Calculated properties

r²SCAN+rVV10 run on Na4Sn3GeP4 (R3m) finished: shear elastic modulus = 16 GPa, Young's modulus = 42 GPa
r²SCAN+U run on calcium ferrate(IV) (CaFeO3) (Pnma) finished: shear elastic modulus = 86 GPa, Young's modulus = 221 GPa
r²SCAN+D4 run on Sc6TaTe7I7 (P-3) finished: shear elastic modulus = 12 GPa, Young's modulus = 30 GPa
r²SCAN+rVV10 run on Li5Tl4Ag4Zn2In5S20 (I-4) finished: shear elastic modulus = 16 GPa, Young's modulus = 43 GPa